At the r²SCAN level, an In atom (neighbours O at 2.09, 2.11, 2.12, 2.15 and 2.17 Å; nearest metal In at 3.13 Å; 4.98 Å from the defect) at an O vacancy (charge +1; the missing O was bonded to 1 In and 2 Zn; nearest metals Zn at 1.8 Å, In at 2.0 Å, Zn at 2.3 Å, In at 3.1 Å and In at 3.6 Å) in amorphous indium-zinc oxide (5:1 In:Zn) (remark: not checked against measurements; a learned potential made the glass; it may ionize in a larger cell; this method's Ga and In couplings were 30 to 70% too small in two measured radicals; the isotropic part lacks core polarization; this form is never the stable one in HSE06) shows an isotropic ¹¹⁵In hyperfine coupling of 76.5 MHz, a principal ¹¹⁵In hyperfine value (smallest in size) of 73.8 MHz, a principal ¹¹⁵In hyperfine value (middle in size) of 74.3 MHz and a principal ¹¹⁵In hyperfine value (largest in size) of 81.4 MHz.

At the LAK on r2SCAN geometries level, an In atom (neighbours O at 2.04, 2.08, 2.19, 2.21 and 2.23 Å; nearest metal Ga at 3.11 Å; 4.12 Å from the defect) at interstitial H (charge 0; as H on metal; nearest metals Zn at 1.7 Å, In at 2.2 Å, In at 2.8 Å, In at 3.0 Å and Ga at 3.2 Å) in amorphous In-Ga-Zn oxide (In:Ga:Zn = 10:1:1) (remark: a learned potential made the glass; the structure isn't a minimum in HSE06; the isotropic part lacks core polarization; this form is never the stable one in HSE06) shows an isotropic ¹¹⁵In hyperfine coupling of -80.0 MHz, a principal ¹¹⁵In hyperfine value (smallest in size) of -73.9 MHz, a principal ¹¹⁵In hyperfine value (middle in size) of -81.9 MHz and a principal ¹¹⁵In hyperfine value (largest in size) of -84.2 MHz.

According to HSE06 on r2SCAN geometries, an In atom (neighbours O at 2.04, 2.12, 2.18, 2.27 and 2.27 Å; nearest metal Ga at 3.03 Å; 2.42 Å from the defect) at an O vacancy (charge +1; the missing O was bonded to 2 In and 1 Ga; nearest metals Ga at 1.8 Å, In at 2.1 Å, In at 2.4 Å, In at 2.8 Å and Ga at 3.4 Å) in amorphous mixed oxide of indium, gallium and zinc in the atomic proportions 2:1:1 (remark: not checked against measurements; a learned potential made the glass; this method's Ga and In couplings were 30 to 70% too small in two measured radicals; the isotropic part lacks core polarization; this form is never the stable one in HSE06) has an isotropic ¹¹⁵In hyperfine coupling of 77.1 MHz, a principal ¹¹⁵In hyperfine value (smallest in size) of 72.7 MHz, a principal ¹¹⁵In hyperfine value (middle in size) of 73.8 MHz and a principal ¹¹⁵In hyperfine value (largest in size) of 84.9 MHz.

According to r²SCAN, an In atom (neighbours O at 2.07, 2.19, 2.22, 2.29 and 2.38 Å; nearest metal Ga at 2.84 Å; 1.95 Å from the defect) with the most spin in its sphere at an O vacancy (charge +1; the missing O was bonded to 1 In, 1 Ga and 1 Zn; nearest metals Ga at 1.6 Å, Zn at 1.8 Å, In at 2.0 Å, Zn at 3.4 Å and In at 3.4 Å) in amorphous InGaZnO4 (cooled at 3 K/ps) (remark: not checked against measurements; a learned potential made the glass; this method's Ga and In couplings were 30 to 70% too small in two measured radicals; the isotropic part lacks core polarization; this form is never the stable one in HSE06) has an isotropic ¹¹⁵In hyperfine coupling of 2368 MHz, a principal ¹¹⁵In hyperfine value (smallest in size) of 2310 MHz, a principal ¹¹⁵In hyperfine value (middle in size) of 2314 MHz and a principal ¹¹⁵In hyperfine value (largest in size) of 2479 MHz.